Compound	Symmetry	System	Theory	Remark	Principal titanium-47 hyperfine parameter closest to zero [MHz]	Intermediate-magnitude principal value of the ⁴⁷Ti hyperfine tensor [MHz]	Largest-magnitude principal value of the ⁴⁷Ti hyperfine tensor [MHz]	Core contribution to A_iso(⁴⁷Ti) [MHz]
anatase titanium dioxide	I4₁/amd	Al_Ti, charge 0, spin 1/2, about Cs symmetry, nucleus: Ti with 6 O at 1.84 to 2.07 Å, 2.07 Å from the atom with the most spin	hybrid DFT (HSE06)	a lower, rearranged state exists	2.91	3.46	3.62	-1.22
m-hafnium oxide	-	(Ti_Hf–Hᵢ) defect complex, charge 0, spin 1/2, about C1 symmetry, nucleus: Ti with 7 O at 2.08 to 2.20 Å and 1 H at 2.20 Å, part of the defect and with the most spin	hybrid DFT (HSE06)	transition-metal guests' couplings missed their lab check; much of the isotropic part may be the PAW potential's error; the orbital term is left out, and may be large	23.6	30.5	80.2	61.3
beta-silicon nitride	P6₃/m	(Ti_Si–Hᵢ) defect complex, charge -2, spin 1/2, about Cs symmetry, nucleus: Ti with 1 H at 1.78 Å and 4 N at 1.93 to 2.07 Å, part of the defect and with the most spin	hybrid DFT (HSE06)	transition-metal guests' couplings missed their lab check; much of the isotropic part may be the PAW potential's error; the orbital term is left out, and may be large	23.3	24.0	70.3	53.6
gallium nitride	-	Ti_Ga, charge 0, spin 1/2, about Cs symmetry, nucleus: Ti with 4 N at 1.99 to 2.04 Å, part of the defect and with the most spin	hybrid DFT (HSE06)	transition-metal guests' couplings missed their lab check; much of the isotropic part may be the PAW potential's error; the orbital term is left out, and may be large	19.7	19.8	68.7	56.9